DFT results

amorphous In-Ga-Zn oxide (In:Ga:Zn = 3:2:1), Ga atom (bonded to 4 O; 3.36 Å from the defect) at an O vacancy holding two H (charge +2; as one H on metal and a hydroxyl; the missing O was bonded to 2 In, 1 Ga and 1 Zn; nearest metals Zn at 1.8 Å, Ga at 1.9 Å, In at 2.8 Å, In at 2.8 Å and In at 3.2 Å) | LAK on r2SCAN geometries (remark: such values missed their lab check; a learned potential made the glass; the sign means little, as η is near 1) | C_Q (e²qQ/h) of ⁷¹Ga -18.5 MHz
β-Si3N4(0001) surface with 6.0 Si-H and 6.0 NH groups per nm², etch step (*N)2(*NH)SiH + HF(g) + HF(g) → (*N)(*NH)SiHF + *NH + HF(g) (HF breaking the Si-N back bond (to *N), with a second HF as the proton's relay), 1.50 nm² supercell | transition-state theory on RPBE//r2SCAN+rVV10 (remark: r2SCAN+rVV10 missed its lab check on barriers; the products lie above the transition state) | base-10 logarithm of the first-order rate constant in s⁻¹ for reaction of the adsorbed reactant at 25 °C -4.9 | base-10 logarithm of the first-order rate constant in s⁻¹ for reaction of the adsorbed reactant at 250 °C 2.4 | base-10 logarithm of the first-order rate constant in s⁻¹ for reaction of the adsorbed reactant at 600 °C 6.3
NbAl3 (space group I4/mmm), Cl migration by the interstitial mechanism, in the slowest direction, along [001] | RPBE + harmonic transition-state theory on rescaled r2SCAN geometries and vibrations (remark: not checked against measurements; most of the impurity would be trapped at vacancies, so a measured diffusivity would be lower) | log10 of the diffusion coefficient in m²/s at 100 °C -19.1 | log10 of the diffusion coefficient in m²/s at 400 °C -13.6 | log10 of the diffusion coefficient in m²/s at 800 °C -11.1 | Arrhenius activation energy E_a of diffusion at 400 °C 0.90 eV | base-10 logarithm of the Arrhenius prefactor for diffusion in m²/s at 400 °C -6.9
the reaction Rh(Me-amd)(CO)2* → Rh(CH3NC(CH3)NCH2)(CO)2* + H* on Rh(111) precovered with 10.2 O per nm², 1.57 nm² cell, Me-amd: N,N'-dimethylacetamidinate | optB88-vdW//rev-vdW-DF2 (remark: the same calculation in rev-vdW-DF2 missed its lab check on clean surfaces' barriers) | transition-state energy relative to the adsorbed reactant 0.73 eV
Mo-site-doped 2H-MoSe2 (P63/mmc) with an atomic ratio Fe/(Mo + Fe) of 4.17% (6.7×10²⁰ cm⁻³), bulk, supercell with neutral dopants, fixed undoped r2SCAN+rVV10 lattice, Wyckoff site symmetry mm2, spin-orbit coupling omitted | LAK on r2SCAN+rVV10 geometries (remark: not checked against measurements; another form is close in energy, and other methods may prefer it) | magnetic moment per dopant atom 2 μ_B | magnetisation projected onto the Fe atom 2.14 μ_B | contribution of Fe's neighbours to the magnetic moment -0.26 μ_B
4H-SiC (space group #186), pair made of interstitial F and a Sc-for-Si substitution, 4H polytype, charge -1, spin 1/2, on the quasi-cubic site of Si, about C1 symmetry, nucleus: C with 3 Si at 1.81 to 1.92 Å and 1 Sc at 2.26 Å, with the most spin | PBEsol on HSE06 geometries (remark: this charge is never the stable one) | ¹³C Fermi contact term a 39.4 MHz | b(¹³C) (where A∥ = a + 2b) 40.9 MHz | spin density integrated over the atom's Voronoi cell 0.437 electrons
reaction Cu(dmap)2* → Cu(CH3N(CH3)CH2CH(CH2)O)(dmap)* + H* on Al-terminated θ-CuAl2(001), dmap: 1-dimethylamino-2-propoxide | optB88-vdW//rev-vdW-DF2 (remark: the same calculation in rev-vdW-DF2 missed its lab check; a bond is so stretched that an adsorbate may be little more than its pieces) | transition-state energy relative to the adsorbed reactant 1.85 eV
MoO2Br2 + HF → MoO(OH)Br2F (addition, gas phase) | PBE0-D3(BJ)//ωB97X-D3(BJ) (remark: not checked against measurements) | activation enthalpy at 298 K relative to the separated reactants on the singlet surface 52.8 kJ/mol
free-standing (111) slab of monoclinic (P21/c) ZrO2 with 6 cation layers, without passivation, 1 Ge_Zr per 49 Å² cell, dopants in the slab's central layers | r2SCAN+rVV10 (remark: not checked against measurements) | site-averaged germanium effective coordination number 5.7 | average bond length around germanium 1.931 Å | average q_Bader(Ge) 2.49 e | average bond vector change in regions remote from the dopants 0.04 Å
hydroxylated wurtzite ZnO(10-10), with 3.0 terminal OH, 3.0 bridging OH and 3.0 H2O per nm², surface O atom (bonded to H and 3 Zn; donating an H bond to O; 1.7 Å below the adsorbate-free surface's top heavy atom) beside the adsorbed product of the step O-H* + TiCl4 → O-TiCl3* + HCl, coverage 0.75 per nm² | r2SCAN ΔSCF on r2SCAN+rVV10 geometries (remark: its lab check passed, but had no case like this; the product may have lower forms) | O 1s BE (vs. E_vac of the adsorbate-free surface, one-point calibration to experiment) 536.86 eV | XPS chemical shift of O 1s from the substrate component 1.91 eV | O 1s XPS shift due to initial-state effects, measured from the substrate's own peak 1.08 eV | final-state component of the O 1s CLS (referenced to the substrate line) 0.83 eV
α-Al2O3, pair made of a Cl-for-O substitution and a C-for-O substitution, charge 0, spin 1/2, about C1 symmetry, nucleus: C with 4 Al at 1.90 to 1.97 Å, part of the defect and with the most spin | HSE06 | ¹³C Fermi contact term a 39.5 MHz | b(¹³C) (where A∥ = a + 2b) 65.2 MHz | spin density integrated over the atom's Voronoi cell 0.731 electrons | site-projected net spin of s character (PAW sphere) 0.018 electrons | PAW-sphere p spin population of the atom 0.364 electrons
the gas-phase reaction Hf(CH3O)(MeCp)2(CH3) + cyclo[OSiH2OSiH2OSiH2] → Hf(OSiH2OSiH2OSiH2(cyclo[C(CH3)CHCHCHCH]))(CH3O)(MeCp)(CH3), second reactant: a molecular model of a siloxane ring of three Si; surface modeled: silica | ωB97X-D3(BJ) | Hirshfeld charge at the Hf center of the product 0.69 e | reaction-centre Si charge in the product by Hirshfeld partitioning 0.41 e
Co monomer on Ta(110) with a quarter of the first-layer atoms replaced by Zr | r2SCAN+rVV10 (remark: functionals disagree on its spin; the slab's magnetism may be an artefact; the added element's arrangement is assumed) | shortest interatomic distance to Ta at the equilibrium adsorption site (lowest in energy) 2.47 Å | elevation above the unadsorbed surface's outermost atom at the energetically lowest site 1.41 Å | Bader charge q in the most favorable site -0.70 e | size of the adatom's Hirshfeld spin moment at its lowest-energy binding site 1.65 μ_B
O vacancy plus S close to the interface between Al2O3 and the (0001) face of GaN, interface 1, GaN (0001) (Ga face)/amorphous Al2O3, d = 0.8 Å into the Al2O3 | TASK (remark: one site in one model; a metastable level in HSE06; includes a wider rearrangement of the stack; the same calculation in HSE06 missed its lab check) | Fermi level position above the GaN VBM where the stable charge state changes between +2 and +1 0.39 eV
gaseous Co(MeCp)(C4H6)⁻, doublet, rearranged, anion of: (butadiene)(methylcyclopentadienyl)cobalt | r2SCAN-D4//ωB97X-D3(BJ) (remark: a ground state's spin is unsure) | quartet-state electronic energy with respect to the doublet state 0.48 eV
Fe (space group Im-3m), Cl migration by the interstitial mechanism, ferromagnetic | PBEsol on rescaled RPBE geometries (remark: not checked against measurements; the small cell strains the interstitial, raising its energy; the small cell strains the saddle, raising its energy) | migration energy for three-dimensional diffusion excluding zero-point energy 0.03 eV | E_m for 3D diffusion (incl. RPBE ZPE) 0.02 eV
amorphous oxide of Ga and Zn in the atomic ratio 1:1, O atom (bonded to 1 Ga and 3 Zn; 3.04 Å from the defect) at an O vacancy (charge 0; the missing O was bonded to 2 Ga and 1 Zn; nearest metals Ga at 1.5 Å, Ga at 1.7 Å, Zn at 2.5 Å, Ga at 3.5 Å and Ga at 3.8 Å) | LAK on r2SCAN geometries (remark: such values missed their lab check; a learned potential made the glass) | ¹⁷O C_Q 1.99 MHz
pristine cobalt (0001) substrate, Al atom (bonded to 4 Co of the surface) of the adsorbed product of the step AlMe* → Al* + Me* (earlier: AlMe3 monomer dissociates at its bond to Me, then the fragment gives Me to the face), adsorption density 1.19 nm⁻² | RPBE ΔSCF on r2SCAN+rVV10 geometries (remark: its lab check passed, but had no case like this; its calibration, in a metal, may not carry over; the product may have lower forms) | Al 2p3/2 binding energy (referenced to the Fermi level, calibrated to one measured line) 72.25 eV
an extra Ir atom in amorphous La2Hf2O7, charge +1, mean over cells | PBEsol on r2SCAN geometries (remark: not checked against measurements; a learned potential made the glass; a lower path may be missing) | barrier for 10 Å migration out of its deepest site 2.56 eV
TiN(223) (space group #225), unreconstructed, Ti-terminated (111) terraces, 2nd most stable step-edge termination (PBEsol, μ halfway between the elemental limits), lowest-coordinated atom Ti (CN = 3), +0.33 N per period vs. bulk-plus-terrace stoichiometry | PBEsol (remark: not checked against measurements) | work function Φ 4.23 eV [experiment: TiN (Fm-3m): work function 4.7 eV]
layer of O atoms adsorbed on the (011) surface of PtSi terminated by Si, b shortest, c longest axis, O at 5.1 atoms/nm² | BEEF-vdW on rescaled rev-vdW-DF2 geometries (remark: the same calculation in rev-vdW-DF2 missed its lab check on pure metals; the layer reconstructs the surface, and other reconstructions may be lower) | average binding energy per O with μ_O = E(H2O, g) − E(H2, g), negative if exothermic -1.07 eV
ordered Hf0.5Zr0.5O2 (space group #4), interstitial Cr, alloy with ordered site occupancies | r2SCAN | chromium Bader net charge at a total defect charge of +5 2.13 e | chromium Bader net charge at a total defect charge of +4 1.96 e | chromium Bader net charge at a total defect charge of +3 1.74 e | chromium Bader net charge at a total defect charge of +2 1.46 e | chromium Bader net charge at a total defect charge of -1 0.68 e | chromium Bader net charge at a total defect charge of -2 0.52 e
Na at an W site in a-W50Si20N30, arithmetic mean over sites | r2SCAN (remark: not checked against measurements; a learned potential made the glass) | formation energy of the substitutional atom, bulk Na and W references 1.39 eV
Os (space group #194), solute Sn atoms | optB86b-vdW on r2SCAN geometries (remark: the same calculation in r2SCAN missed its lab check on differences between solutes) | equilibrium activation energy for diffusion by the vacancy mechanism, relative to its most stable site 5.75 eV
lone Al adatom at a step of V(110) whose edge runs along a close-packed row | r2SCAN+rVV10 (remark: this method missed its lab check on barriers) | activation energy for adatom hopping along the foot of the step 0.257 eV | excess energy of the hop-down transition state over the terrace-hop transition state 1.070 eV | ΔE_ES for the exchange mechanism, E_TS(descent) − E_TS(terrace) 0.191 eV
vacancy on the Si site near the SiO2-on-4H-SiC(11-20) interface, 3.8 Å inside the 4H-SiC as measured from interface 1, site with 4 bonds to C | HSE06 (remark: one site in one model; this method missed its lab check) | thermodynamic transition level ε(-1/-2) relative to the 4H-SiC valence band maximum 2.41 eV | -1/-2 transition level below the CBM of 4H-SiC 0.73 eV | thermodynamic transition level ε(-1/-2) relative to the valence band maximum of amorphous SiO2 4.80 eV | E_CBM(a-SiO2) − ε(-1/-2) 2.67 eV | thermodynamic transition level ε(-2/-3) relative to the 4H-SiC valence band maximum 2.88 eV | -2/-3 transition level below the CBM of 4H-SiC 0.25 eV
SiH4* → SiH3* + H* step on CsCl-type RuSi(110) with Ru/Si termination and a CO precoverage of 6.2 nm⁻², 0.97 nm² surface supercell | harmonic transition-state theory on r2SCAN+rVV10//rev-vdW-DF2 (remark: the same calculation in rev-vdW-DF2 missed its lab check on clean surfaces' barriers) | log10 of the reverse rate constant in s⁻¹ at 300 °C, per site at unit coverages 3.6 | log₁₀ of the reaction probability per gas-surface collision at 300 °C, without blocking by the layer 0.0
Mo on the Ru site at the coincidence interface between RuAl(110) and Si-terminated 3C-SiC(111), Ru-site substitutional solute 0.8 Å off the interface plane, 1 solute per 1.64 nm², 13:20 surface-cell ratio, 16.1° in-plane rotation, SiC under 0.8% and -1.3% strain | r2SCAN (remark: not checked against measurements; an idealized interface, with no sites tried inside the SiC; the host has moments that may be an artifact) | energy of the segregated solute minus that of the solute on a substitutional site in bulk RuAl -0.05 eV
one calcium atom on an unsupported, defect-free monolayer of InSe | r2SCAN+rVV10 (remark: this method missed its lab check; may not be converged; a lower state that displaces an atom of the sheet isn't counted) | E_ads at the most favorable site, referenced to the isolated atom, positive for binding 1.42 eV | energy relative to bulk Ca at its deepest site 0.82 eV
interstitial O near the interfaces of the Hf0.5Zr0.5O2/SiO2 stack on Si(001), 1.5 Å into the amorphous SiO2 from interface 3, the second interface of SiO2 with Hf0.5Zr0.5O2, bonded to 1 O + 1 Si at charge 0, bonded to 2 Si at charge -2 | HSE06 (remark: one site in one model; one charge is only metastable; not converged with the cell's size; this method missed its lab check) | E_t − E_v (0/-1), Si -0.24 eV | E_c − E(0/-1), Si 1.37 eV | thermodynamic transition level ε(0/-1) relative to the valence band maximum of amorphous Hf0.5Zr0.5O2 3.04 eV | E_CBM(a-Hf0.5Zr0.5O2) − ε(0/-1) 2.26 eV | thermodynamic transition level ε(0/-1) relative to the valence band maximum of amorphous SiO2 3.59 eV | E_CBM(a-SiO2) − ε(0/-1) 3.88 eV
amorphous Ga-Zn oxide (Ga:Zn = 2:1), Ga atom (bonded to 4 O; 3.06 Å from the defect) at an O vacancy (charge 0; the missing O was bonded to 2 Ga and 1 Zn; nearest metals Ga at 1.4 Å, Ga at 1.7 Å, Zn at 2.3 Å, Ga at 3.1 Å and Ga at 3.1 Å) | r2SCAN (remark: such values missed their lab check; a learned potential made the glass) | C_Q (e²qQ/h) of ⁷¹Ga 8.2 MHz | EFG asymmetry parameter η 0.71
AlN(0001), with OH on three in four of the top Al atoms and H2O on the rest, C atom (bonded to 3 H and N; one of 8 alike) of intact adsorbed Hf(NMe2)4, coverage 1.00 per nm² | r2SCAN+rVV10 (remark: the slab has an unscreened polarization field; the surface is metastable, as it has a lower form; at best metastable, as a reacted form is lower) | minimum bond distance r_min(C–H) 1.09 Å | longest C–H bond 1.10 Å | bond length d(C-N) 1.46 Å | vertical position with respect to the top non-H surface atom prior to adsorption 2.9 Å